First-principles data

| Crystal | Space group | System | Method | N(E) within ~0.2 eV of E$_{F}$ [states/eV per atom] |
|---|---|---|---|---|
| Ta6WC7 | C2/m | (001) surface, 13.9 Å film | GGA-PBEsol | 0.327 |